When CdTiSnS<sub>4</sub>Cl<sub>2</sub> [P3m1] is calculated with r²SCAN+rVV10, the net magnetization is 0.00 Bohr magnetons per atom.

When VTeOF<sub>7</sub> [Cm] is calculated with HSE06 hybrid DFT, the calculated E<sub>g</sub> is 4.48 eV.

When TiWO<sub>4</sub> [Cmcm] is calculated with r²SCAN+rVV10, the volume per atom is 10.7 Å³ per atom.

We ran r2SCAN meta-GGA on the (0001) surface of CsTa(BO3)2 [R-3m] and found that its VBM depth below vacuum is 4.21 eV.

When Cu<sub>3</sub>Hg<sub>2</sub>Ga<sub>3</sub>Ge<sub>4</sub>Te<sub>16</sub> [P-4] (temperature: 600, bands: hse06, carriers: electrons, doping: 19) is calculated with strained cells' levels (r²SCAN, without spin-orbit coupling), the conduction-band deformation potential is 1.1 eV.

We ran Ziman's formula (on r²SCAN's electron-phonon coupling, with PBEsol's spin-orbit correction) on ThNi<sub>2</sub>Si<sub>2</sub> [I4/mmm] (spin-orbit: if heavy) and found that its phonon-limited TCR at 300 K (r2SCAN, including any SOC correction) is 0.369 % per K.

When Pd<sub>3</sub>SnO<sub>8</sub> [Pmn2<sub>1</sub>] is calculated with HSE06 hybrid DFT, the calculated E<sub>g</sub> is 1.57 eV.

We ran r2SCAN meta-GGA on MgAl<sub>2</sub>GeAs<sub>4</sub> [Pmn2<sub>1</sub>] and found that its net magnetization is 0.00 Bohr magnetons per atom.

We ran r2SCAN meta-GGA on CaPd<sub>3</sub>O<sub>6</sub> [Cmmm] (temperature: 300) and found that its highest principal lattice thermal conductivity (LTC) at 300 K from an r2SCAN phonon BTE calculation is 47.03 W/m-K, its isotopically pure average lattice thermal conductivity at 300 K (r2SCAN, BTE) is 44.76 W/m-K, its r2SCAN BTE 4ph share of heat-carrying phonon scattering at T = 300 K is 4.7 %, its mean free path above which phonons carry half of the heat at 300 K (Boltzmann transport, r²SCAN) is 177.1 nm, its lattice thermal conductivity κ<sub>a</sub> at 300 K from r2SCAN BTE calculations is 43.96 W/m-K and its κ<sub>ph</sub>(300 K) parallel to b from the Peierls–Boltzmann equation at the r²SCAN level is 37.01 W/m-K.

When Hf<sub>2</sub>TeSe<sub>3</sub> [Pm] is calculated with r2SCAN meta-GGA, the net magnetization is 0.00 Bohr magnetons per atom.

We ran GGA-PBEsol on Rh<sub>2</sub>Te [Pnma] and found that its shear modulus μ is 28 GPa and its E-modulus is 79 GPa.

When Lu<sub>2</sub>Ta<sub>3</sub>N<sub>4</sub> [P6<sub>3</sub>/mmc] (compare: mixture) is calculated with GGA-PBEsol, the volume V from the PBE functional revised for solids (PBEsol) is 12.19 Å³ per atom and the E<sub>f</sub> (PBEsol) is -1.506 eV/atom.

When YPaO<sub>4</sub> [P4/mmm] (temperature: 300, mass of: Y, mass: 165.0) is calculated with Boltzmann equation in r²SCAN, with Y's mass set to 165, the relative coherence contribution to the lattice thermal conductivity at 300 K (BTE, r2SCAN, one element's mass changed) is 4.35 %, the four-phonon contribution to the total scattering rate of heat-carrying phonons at 300 K with one element's mass modified (BTE, r2SCAN) is 3.5 %, the phonon mean free path at 50% cumulative lattice thermal conductivity at 300 K (BTE, r2SCAN, one element's mass changed) is 13.2 nm, the BTE-calculated LTC along the a axis at 300 K using r2SCAN with one element assigned a different mass is 12.28 W/m-K, the κ<sub>l</sub>,b (300 K, BTE, r2SCAN, mass substitution on one element) is 12.28 W/m-K and the lattice thermal conductivity along the c axis at 300 K (BTE, r2SCAN, one element's mass modified) is 9.97 W/m-K.

When InGaF<sub>6</sub> [Fm-3m] is calculated with r2SCAN meta-GGA, the volume per atom is 15.4 Å³ per atom.

When RaSiO<sub>3</sub> [P6<sub>3</sub>/mmc] is calculated with r2SCAN meta-GGA, the formation energy per atom is -2.99 eV/atom.

We ran HSE06 hybrid DFT on CuZnO<sub>2</sub> [P-4m2] (temperature: 300) (remark: without scattering by spins) and found that its BTE-calculated κ<sub>latt</sub> in the direction of easiest heat flow at 300 K (DFT-HSE06) is 20.91 W/m-K, its HSE06-BTE average κ<sub>lat</sub> at 300 K with no isotope scattering is 19.67 W/m-K, its BTE-calculated a-axis lattice thermal conductivity κ<sub>L</sub> at T = 300 K at the HSE06 level is 20.91 W/m-K, its phononic thermal conductivity κ<sub>ph</sub> parallel to the crystallographic b axis at 300 K from the BTE at the HSE06 level is 20.91 W/m-K and its κ<sub>L</sub> along c at 300 K (HSE06, phonon BTE) is 15.63 W/m-K.